DFT results

According to HSE, Pt on B's site in h-BN [P63/mmc] (remark: spin-orbit coupling matters here, and is left out; less sure for a partly filled d or f shell; the host's gap may be too narrow) has a triple acceptor level (2-/3-) above Ev of 5.01 eV and a triple acceptor level (2-/3-) below Ec of 0.51 eV. At the DD-RSH-CAM level, interstitial Si (Si_i) in wurtzite CdSe [P6_3mc] (remark: a lower state may be missing; the guest may have taken a host atom's site; spin-orbit coupling matters here, and is left out; this method missed its lab check) shows a transition level (4+/2+) above Ev of 0.73 eV and a transition level (4+/2+) below Ec of 1.37 eV. According to rev-vdW-DF2, an adatom of In on free-standing monolayer 1T-SnS2 (remark: such values missed their lab check) has a double donor level (2+/1+) above Ev of -0.98 eV, a double donor level (2+/1+) below Ec of 2.46 eV and an ε(+2/+1) vs. vacuum of -7.92 eV. According to HSE, Sn on C's site in 3C-SiC [F-43m] (remark: a charge may not be stable) has a triple donor level (3+/2+) above Ev of 0.17 eV and a triple donor level (3+/2+) below Ec of 2.06 eV. At the HISS level, a substitutional O impurity (O_Ge) in Ge (N↑ − N↓ equivalent to 1 μB at q = -1 and 0 μB at q = -2) (remark: it has rearranged away from the named sites; this method missed its lab check) shows a double acceptor level (1-/2-) above Ev of 0.78 eV and a double acceptor level (1-/2-) below Ec of 0.28 eV. According to r2SCAN with HSE06 band edges, interstitial Ta (Ta_i) in ordered Hf0.5Zr0.5O2 [Cmmm] (remark: a lower state may be missing; spin-orbit coupling matters here, and is left out; less sure for a partly filled d or f shell; a charge may not be stable; the host's gap may be too narrow) has a triple donor level (3+/2+) above Ev of 3.98 eV, a triple donor level (3+/2+) below Ec of 1.31 eV, a double donor level (2+/1+) above Ev of 4.00 eV, a double donor level (2+/1+) below Ec of 1.30 eV, a donor level (1+/0) above Ev of 4.17 eV and a donor level (1+/0) below Ec of 1.13 eV. According to HSE, Hf adatom on a freestanding 2H-MoS2 monolayer (remark: the same atoms are lower as another defect; such values missed their lab check) has an acceptor level (0/1-) above Ev of 2.36 eV, an acceptor level (0/1-) below Ec of -0.14 eV and an ε(0/-1) vs. vacuum of -4.02 eV. At the r2SCAN+rVV10 on r2SCAN geometries level, amorphous Ga2O3 with one added Mo atom (lowest-energy site per supercell, averaged over supercells) (remark: not checked against measurements; a learned potential made the glass) shows a transition level (5+/4+) above Ev of 0.60 eV and a transition level (4+/3+) above Ev of 1.33 eV. At the r2SCAN with HSE06 band edges level, a Ga substitutional on Dy (Ga_Dy) in cubic Dy2O3 (8a site, CN = 6 (O), d_avg = 2.28 Å) (remark: the host's gap may be too narrow; the carriers probably lie mostly on the host's atoms; 4f levels left out) shows a transition level (0/2-) above Ev of 4.65 eV and a transition level (0/2-) below Ec of 0.80 eV. According to HSE, a Co substitutional on Si (Co_Si) in Si2N2O [Cmc2_1] (most stable geometry for each charge state) (remark: not checked against measurements) has a double acceptor level (1-/2-) above Ev of 3.51 eV, a pressure derivative of the (-1/-2) level position above the valence-band maximum of 29 meV/GPa and a pressure coefficient of the (-1/-2) transition level relative to the conduction band, as depth below the CBM of 29 meV/GPa. At the DD-r2SCAN level, Al on Si's site next to a vacancy of Si in diamond cubic Si [Fd-3m] (net spin 1 μB at charge 0 and 2 μB at charge -1) (remark: the spin is unsure) shows an acceptor level (0/1-) above Ev of 0.38 eV and an acceptor level (0/1-) below Ec of 0.76 eV. At the HISS level, a Pt substitutional on Ga (Pt_Ga) in GaAs (N↑ − N↓ equivalent to 0 μB at q = -1 and 1 μB at q = -2) (remark: the spin is unsure; this method missed its lab check) shows a double acceptor level (1-/2-) above Ev of 1.30 eV and a double acceptor level (1-/2-) below Ec of 0.42 eV.